DFT results

NaAgAs2S4 (P1) by r2SCAN => static dielectric constant 26.9
NaGeBr3 (R3c) by r²SCAN+rVV10 => static dielectric constant 7.7
NaHF2 (I4/mcm) by r2SCAN => static dielectric constant 7.3
Sr(N3)2 (I4/mmm) by r2SCAN => static dielectric constant 6.4 [measured: Sr(N3)2 (Fddd): static permittivity 8.3]
ZnBe2Cl6 (Ccce) by r²SCAN+rVV10 => static dielectric constant 5.0
NbSbO4 (Cc) by r2SCAN => static dielectric constant 47.0
Sr2Nb2O7 (Ima2) by r2SCAN => static dielectric constant 61.6 [measured: Sr2Nb2O7 (Cmc21): static permittivity 42 (at 100 kHz)]
NaLiMg2F6 (R3) by PBEsol => static dielectric constant 7.1
BeBrCl (Cmc21) by r²SCAN+rVV10 => static dielectric constant 4.6
Nb2B2O7(C2O4) (Cm) by r²SCAN+rVV10 => static dielectric constant 6.2
Hf2GeN2I4 (Pm) by r²SCAN+D4 => static dielectric constant 14.9
AlTaO4 (I41md) by r2SCAN => static dielectric constant 29.5
Cs3AgCl2 (P4/mmm) by r2SCAN => static dielectric constant 8.4
Na5Ge(PO4)3 (R32) by r2SCAN => static dielectric constant 11.9
CaPb2F6 (P-62m) by r2SCAN => static dielectric constant 62.5
CsAuF4 (I-4m2) by r2SCAN => static dielectric constant 3.3
CsYCdSe3 (Cmcm) by r²SCAN+rVV10 => static dielectric constant 11.0
RbLiHfTe3 (P21/m) by r2SCAN => static dielectric constant 17.1
Pb(SCN)Cl (Pnma) by r2SCAN => static dielectric constant 31.1
LiYF4 (I41/a) by r²SCAN+rVV10 => static dielectric constant 7.7
NaAlF4 (Cmcm) by r2SCAN => static dielectric constant 6.1
Tl2BaSnSe4 (I-42m) by r2SCAN => static dielectric constant 21.3
Li2HfO3 (C2/c) by r2SCAN => static dielectric constant 28.7
Sr2ScVO6 (C2/m) by r2SCAN => static dielectric constant 150.7
NaLu(SeO4)2 (C2/m) by HSE06 => static dielectric constant 7.9
TiPN3 (Cc) by r2SCAN => static dielectric constant 10.7
Sc2WO6 (P212121) by r2SCAN => static dielectric constant 28.0
NbOI2 (C2) by r2SCAN => static dielectric constant 10.6
CsBi2ClF6 (Pnnm) by r²SCAN+rVV10 => static dielectric constant 15.5
As2Te2IBr (P3m1) by r²SCAN+rVV10 => static dielectric constant 44.9
CsKTa2S6 (P1) by r2SCAN => static dielectric constant 13.4
TlMgCl3 (Pm-3m) by r²SCAN+rVV10 => static dielectric constant 25.4